H-saturated Si(100)-2×1 (two H per dimer, one on each Si), reaction Si-H* + GaEt3 → Si-GaEt2* + C2H6 (ligand exchange on a hydrogen-ended surface), periodic cell with a 1.18 nm² cross section; r2SCAN+rVV10; final length of the Ga-Si bond formed in the reaction 2.41 Å